DFT results

[anisotropic Eliashberg theory in r2SCAN] hexagonal TiGe2 [P6_222], spin-orbit: if heavy: anisotropic Eliashberg Tc (r2SCAN, with any spin-orbit correction) = 0.3 K
[anisotropic Eliashberg theory in r2SCAN] hexagonal Ba2Ni2Cu [P6_3mc]: anisotropic Eliashberg Tc (r2SCAN, with any spin-orbit correction) = 0.0 K
[anisotropic Eliashberg theory in r2SCAN] monoclinic Ti4VC4 [C2/m], spin-orbit: if heavy: anisotropic Eliashberg Tc (r2SCAN, with any spin-orbit correction) = 0.0 K
[anisotropic Eliashberg theory in r2SCAN] cubic Pd6Ag2P [Fm-3m]: anisotropic Eliashberg Tc (r2SCAN, with any spin-orbit correction) = 0.0 K
[anisotropic Eliashberg theory in r2SCAN] CoRhSi4 [I41/amd], spin-orbit: if heavy: anisotropic Eliashberg Tc (r2SCAN, with any spin-orbit correction) = 2.8 K
[anisotropic Eliashberg theory in r2SCAN] cubic ScNb3N3 [Pm-3m], spin-orbit: if heavy: anisotropic Eliashberg Tc (r2SCAN, with any spin-orbit correction) = 2.2 K
[anisotropic Eliashberg theory in r2SCAN] cubic CuIn2S4 [Fd-3m], spin-orbit: if heavy: anisotropic Eliashberg Tc (r2SCAN, with any spin-orbit correction) = 0.0 K
[anisotropic Eliashberg theory in r2SCAN] rhombohedral Mg3B4 [R-3m], spin-orbit: if heavy: anisotropic Eliashberg Tc (r2SCAN, with any spin-orbit correction) = 31.0 K
[anisotropic Eliashberg theory in r2SCAN] trigonal KBaCu [P-3m1], spin-orbit: if heavy: anisotropic Eliashberg Tc (r2SCAN, with any spin-orbit correction) = 0.0 K
[anisotropic Eliashberg theory in r2SCAN] tetragonal ZrNb3O [P4/nmm], spin-orbit: if heavy: anisotropic Eliashberg Tc (r2SCAN, with any spin-orbit correction) = 9.6 K
[anisotropic Eliashberg theory in r2SCAN] cubic Ba3Nb4O12 [Im-3m], spin-orbit: if heavy: anisotropic Eliashberg Tc (r2SCAN, with any spin-orbit correction) = 0.0 K
[anisotropic Eliashberg theory in r2SCAN] rhombohedral Pd3H2 [R-3c], spin-orbit: if heavy: anisotropic Eliashberg Tc (r2SCAN, with any spin-orbit correction) = 0.8 K
[anisotropic Eliashberg theory in r2SCAN] hexagonal SrSi2 [P6_3/mmc], spin-orbit: if heavy: anisotropic Eliashberg Tc (r2SCAN, with any spin-orbit correction) = 0.6 K
[anisotropic Eliashberg theory in r2SCAN] orthorhombic Cu2ZnS6 [Pnnm], spin-orbit: if heavy: anisotropic Eliashberg Tc (r2SCAN, with any spin-orbit correction) = 0.0 K
[anisotropic Eliashberg theory in r2SCAN] orthorhombic SrRh2B2 [Fddd], spin-orbit: if heavy: anisotropic Eliashberg Tc (r2SCAN, with any spin-orbit correction) = 0.0 K
[anisotropic Eliashberg theory in r2SCAN] tetragonal TiAl3 [I4/mmm]: anisotropic Eliashberg Tc (r2SCAN, with any spin-orbit correction) = 0.0 K